{"compound": "triclinic Na1 O3 P1", "space_group": "P-1", "system": "at 300 K", "method": "DFT-r2SCAN", "median phonon group velocity (heat-carrying modes, minimum-κ direction) [km s⁻¹]": 1.9, "median τ of heat-carrying phonons along the direction of lowest κ [ps]": 4.4}
{"compound": "orthorhombic Cu1 F5 K1", "space_group": "Immm", "method": "DFT-r2SCAN", "shortest Cu–F distance [Å]": 1.76, "shortest K–F distance [Å]": 2.84}